DFT results

- clean AlN(11-20), neutral As atom on N's site, 1.07 nm² cell: r2SCAN+rVV10 (remark: this method missed its lab check) energy change on moving the atom from the fifth atomic layer to the outermost layer, negative if favourable -4.43 eV, segregation energy from the fifth atomic layer to the second atomic layer (negative if favourable) -0.74 eV, segregation energy from the fifth to the third atomic layer, negative if favorable -0.44 eV, segregation energy from the fifth atomic layer to the fourth atomic layer (negative if favourable) -0.05 eV